Computed values

| crystal | symmetry | system | functional | isotropic surface stress f (tensile positive) [N/m] |
|---|---|---|---|---|
| Sr3Ag4In4 | Immm, No. 71 | (001)-oriented surface, Ag-terminated, with 2 In beneath | r2SCAN | 0.0 |